{"compound": "Ba₃Al₃As₅", "space_group": "R3̄c, #167", "system": "As on the Al site (AsAl), 36f (0.03, 0.48, 0.05)", "method": "HSE", "remark": "further charges may be stable", "(2+/0) CTL above the VBM [eV]": 0.24, "(2+/0) CTL below the CBM [eV]": 1.71, "(0/2−) CTL above the VBM [eV]": 1.29, "(0/2−) CTL below the CBM [eV]": 0.66}
{"compound": "Ba₂Mg(BO₃)₂", "space_group": "R3̄m, #166", "system": "Li dopant on a Mg site (LiMg)", "method": "r2SCAN with HSE06 band edges", "remark": "further charges may be stable", "(0/1−) CTL above the VBM [eV]": 0.95, "(0/1−) CTL below the CBM [eV]": 5.65}
{"compound": "Hf0.233Ti0.767S3", "space_group": "P21/m", "system": "random alloy", "method": "r2SCAN+rVV10", "mixing enthalpy [meV/atom]": 4.5, "interaction parameter Ω [eV per shared site]": 0.102, "mass density [g/cm^3]": 3.80, "excess volume relative to Vegard's law [%]": 0.4}
{"compound": "alpha-calcium difluoride", "system": "defect pair of an Y dopant on a Ca site and a Na dopant on a Ca site (YCa–NaCa)", "method": "HSE", "remark": "the host may rearrange around Na_Ca–Y_Ca(-2); shallow levels aren't counted", "lowest stable charge state [e]": -2}
{"compound": "Na₂PaBr₆", "space_group": "P4₂/mnm, #136", "method": "r2SCAN+rVV10", "E_form [eV per atom]": -1.7}
{"compound": "YSbSe3", "space_group": "P21/m", "system": "Sb on Se's site, site 2e at 0.42 0.25 0.34", "method": "r2SCAN+rVV10 with HSE06 band edges", "emission FWHM at 300 K for electron capture in charge state 0 [eV]": 0.26}
{"compound": "C2H6CuISe", "space_group": "P21/c", "method": "HSE", "calculated band gap of the monolayer [eV]": 4.07}
{"compound": "monoclinic zirconium oxide", "system": "defect pair of a Ti dopant on a Zr site and a Si dopant on a Zr site (TiZr–SiZr)", "method": "r²SCAN", "remark": "some electrons of Si_Zr–Ti_Zr(-2) may be the host's own", "(1−/2−) CTL above the VBM [eV]": 4.13}
{"compound": "cubic perovskite caesium germanium bromide(221) surface", "system": "GeBr₂-terminated, with CsBr beneath, from the bulk band edges", "method": "HSE", "CBM depth below vacuum [eV]": 3.9}
{"compound": "Bi0.5Sb0.5O2", "space_group": "C2/c", "system": "random alloy", "method": "r²SCAN", "volume [Å³ per atom]": 14}
{"compound": "LaIr4B4", "space_group": "P42/n", "system": "(110) surface, ending in half a plane of La over B", "method": "r²SCAN", "tensile surface stress τ averaged over in-plane directions [N/m]": 2.3}
{"compound": "thallium nickelate (TlNiO₃)", "space_group": "Pnma, #62", "method": "r²SCAN", "E_form [eV per atom]": -0.9}
{"compound": "Zr₃Te₂(001) surface", "space_group": "I4/mmm, #139", "system": "Te-terminated, with Zr beneath", "method": "r2SCAN+rVV10", "outward relaxation of surface Te atoms relative to the slab center [angstrom]": 0.01}
{"compound": "barium monotelluride (BaTe)", "space_group": "P6₃/mmc, #194", "system": "H in an interstitial position (Hᵢ), in the growth regime where the defect forms most readily", "method": "r2SCAN+rVV10 with HSE06 band edges", "energy of formation for net charge +1 with the electron chemical potential at the VBM [eV]": 0.92, "energy of formation for net charge -1 with the electron chemical potential at the VBM [eV]": 2.38}
{"compound": "Cs₃OF", "space_group": "P2₁/m, #11", "method": "r2SCAN+rVV10", "E_form [eV per atom]": -1.8}
{"compound": "Mn₇ZnN₂(101) surface", "space_group": "P4/mmm, #123", "system": "terminated by MnN (out of Mn₂N), with MnZn, Mn₂N and 2 Mn beneath", "method": "r²SCAN", "workfunction [eV]": 3.9}
{"compound": "Sr₇Bi₃O₂(101) surface", "space_group": "I4/mmm, #139", "system": "SrO-terminated, with Sr beneath and, on the other side, Sr-terminated, with Bi beneath", "method": "r2SCAN+rVV10", "avg. surface energy γs [J/m2]": 0.55, "mean tensile surface stress averaged over in-plane directions [N/m]": 1.0}
{"compound": "Ag₂ZrTe₃(201̄) surface", "space_group": "C2/m, #12", "system": "Te-terminated, with Te and Zr beneath, from the bulk band edges", "method": "r2SCAN+rVV10", "CBM depth below vacuum [eV]": 4.5}
{"compound": "La₂Mn₃Cu₉P₇(101̄0) surface", "space_group": "P6̄, #174", "system": "MnP-terminated, with Mn beneath", "method": "r²SCAN", "workfunction [eV]": 4.0}
{"compound": "La2Pd3ZnSn4", "space_group": "P-4m2", "system": "(001) surface, ending in La over Sn", "method": "r²SCAN", "workfunction [eV]": 2.5}
{"compound": "barium copper tin sulfide (BaCu₂SnS₄)", "space_group": "P3₁21, #152", "system": "(101̄1) face, terminated by a half layer of Ba, with S beneath", "method": "r²SCAN", "outward relaxation of surface Ba atoms relative to the slab center [angstrom]": -0.20}
{"compound": "stannite Cu₂CoSiS₄", "system": "interstitial Cu diffusion, ion charge: 1, path: the easiest that leads in all three directions", "method": "r2SCAN on a learned potential's paths", "activation energy for migration in all three dimensions [eV]": 0.23}
{"compound": "HgSnSe(101̄0) surface", "space_group": "P3m1, #156", "system": "Hg-terminated, with Sn beneath and, on the other side, Se-terminated, with Sn beneath", "method": "r2SCAN+rVV10", "avg. surface energy γs [J/m2]": 0.48, "mean tensile surface stress averaged over in-plane directions [N/m]": 0.5}
{"compound": "cobalt triphosphide skutterudite", "system": "N dopant on a P site (NP), in the growth regime where the defect forms most readily", "method": "r2SCAN with HSE06 band edges", "energy of formation for net charge 0 with the electron chemical potential at the VBM [eV]": 2.71}
{"compound": "rocksalt magnesium monoxide", "system": "defect pair of a N dopant on an O site and a B dopant on a Mg site (NO–BMg)", "method": "HSE", "remark": "B_Mg–N_O(+4) has rearranged away from the named sites; B_Mg–N_O(+4) may not be converged", "metastable (4+/3+) CTL above the VBM [eV]": 1.37, "metastable (4+/3+) CTL below the CBM [eV]": 5.17}
{"compound": "Y6As3PSe2", "space_group": "C2/m", "system": "(001) surface, ending in half a plane of As over Y and Se", "method": "r²SCAN", "workfunction [eV]": 3.4}
{"compound": "tetragonal ZrOS", "space_group": "P4/nmm", "system": "(100) surface, ending in ZrOS over ZrOS", "method": "r²SCAN", "tensile surface stress τ averaged over in-plane directions [N/m]": 2.7}
{"compound": "Ba4Zr3O10", "space_group": "I4/mmm", "method": "r²SCAN", "energy above the hull (EAH) [meV/atom]": 0.0, "cohesive energy (E_coh) [eV per atom]": 6.66, "mass density [g/cm^3]": 6.10}
{"compound": "Nb₃Si₂", "space_group": "P4/mbm, #127", "system": "interstitial Nb diffusion, path: the easiest", "method": "r2SCAN on a learned potential's paths", "diffusion energy barrier [eV]": 0.12}
{"compound": "Ca₃Cu₂Zn₂As₄", "space_group": "P3̄m1, #164", "system": "C dopant on an As site (CAs), 2d site at (1/3, 2/3, 0.39), at the chemical potential limit minimizing the defect formation energy", "method": "r2SCAN with HSE06 band edges", "energy of formation for net charge 0 with the electron chemical potential at the VBM [eV]": 2.20, "energy of formation for net charge -1 with the electron chemical potential at the VBM [eV]": 2.21}
{"compound": "Be₂SnGeP₄", "space_group": "I4̄, #82", "system": "Mn dopant on a Sn site (MnSn)", "method": "HSE", "(0/1−) CTL above the VBM [eV]": 0.32, "(0/1−) CTL below the CBM [eV]": 1.31, "(1−/2−) CTL above the VBM [eV]": 0.91, "(1−/2−) CTL below the CBM [eV]": 0.72}
{"compound": "CaCu₃O₄(110) surface", "space_group": "Pm3̄n, #223", "system": "terminated by a half layer of CuO₂, with Cu beneath, from the bulk band edges", "method": "HSE", "CBM depth below vacuum [eV]": 4.1}